Simulation summary

rhombohedral Ga$_5$Al$_3$N$_4$As$_4$ in #160
functional: rSCAN
density of states within about 0.4 eV of the Fermi level: 0.056 states/eV per atom

orthorhombic NbNi$_5$Mo$_6$ intermetallic in #71
functional: HSE06 hybrid DFT
density of states within about 0.4 eV of the Fermi level: 0.784 states/eV per atom